DFT results

(21-30) Be2Co3Lu surface (space group P6/mmm) by DFT-r2SCAN → electron work function 3.70 eV
Zr6O2N (space group Pnnm) by DFT-r2SCAN → electrical resistivity due to phonon scattering at room temperature in the direction of highest conductivity, calculated with r²SCAN 44.98 μΩ-cm
(112) AlFe4Si3 surface (space group P4/mmm), non-spin-polarized by DFT-r2SCAN → E_surf 2.41 J m-2
(110) Nb3Si surface (space group I-4) by DFT-r2SCAN → electron work function 3.71 eV